Computed values

| formula | space group | case | functional | remark | result |
|---|---|---|---|---|---|
| La₂AuZn | P4/mmm | +2.4% biaxial strain in the (001) plane | DFT (PBE) | doubtful | energy relative to the unstrained cell 7.254 meV/atom |
| Re2N3F3 | C2 | -0.75% uniaxial strain along [001] | PET-MAD-S 1.6 (machine-learned potential) | - | energy relative to the unstrained cell 0.260 meV/atom; uniaxial stress, positive in tension -0.888 GPa |